Calculated properties

Crystal; System; Method; Remark; Interatomic potential at 0.35 Å [eV]; Interatomic potential at 0.4 Å [eV]; Interatomic potential at 0.45 Å [eV]; Interatomic potential at 0.5 Å [eV]
isolated neutral He–W atom pair; zero of energy at infinitely separated atoms, lowest electronic state obtained; scalar-relativistic PBE0; not checked against measurements; 673.1; 476.3; 343.9; 252.6